DFT results

Q: What does HSE give for an interstitial H atom near the interface of a HfO2 layer on Si(001) (7.9 Å into the Si from interface 2, the lower (001) face of Si against HfO2, bonded to 2 Si at charge +1, bonded to 1 Si at charge -1) (remark: one site in one model; shallow levels aren't counted; its depth differs with its charge)?
A: The preferred charge state for a Fermi level at the Si valence-band edge is 1 e and the stable defect charge at the n-type limit of the Si gap (E_F = E_CBM) is -1 e.

Q: What does r²SCAN give for an N atom with a dangling bond and two back bonds to Si near the boundary between nitridated SiO2 and the (110) Si substrate (in the silicon, 0.2 Å away from interface 2) (remark: one site in one model; shallow levels aren't counted; the defect moves or rebonds away from this site)?
A: The preferred charge state for a Fermi level at the Si valence-band edge is 1 e and the stable defect charge at the n-type limit of the Si gap (E_F = E_CBM) is 0.00 e.